Calculations on the reaction SiOCH(CH2N(CH3)2)(CH3)* → dmap* + Si* on Ni/Si-terminated NiSi(111) (dmap: 1-dimethylamino-2-propoxide) with harmonic transition-state theory on optB88-vdW//rev-vdW-DF2 (remark: the same calculation in rev-vdW-DF2 missed its lab check on barriers; a lower path, on which other bonds change too, may exist; a much lower path may exist) yield a base-10 logarithm of the forward reaction rate constant in s⁻¹ at 200 °C of 1.6, a base-10 logarithm of the forward reaction rate constant in s⁻¹ at 300 °C of 3.6, a base-10 logarithm of the forward reaction rate constant in s⁻¹ at 400 °C of 5.0 and a lg(k_rev/s⁻¹) at 300 °C, site-normalised, unit coverages of 1.2.
Calculations on the reaction cyclo[C(C(C)2)CHCHC(CH2)CHCH]* → cyclo[C(CC)CHCHC(CH2)CHCH]* + C* on Ru(0001) with harmonic transition-state theory on r2SCAN+rVV10//rev-vdW-DF2 (remark: the same calculation in rev-vdW-DF2 missed its lab check on barriers) yield a base-10 logarithm of the forward reaction rate constant in s⁻¹ at 200 °C of 2.7, a base-10 logarithm of the forward reaction rate constant in s⁻¹ at 300 °C of 4.6, a base-10 logarithm of the forward reaction rate constant in s⁻¹ at 400 °C of 5.9 and a lg(k_rev/s⁻¹) at 300 °C, site-normalised, unit coverages of 2.3.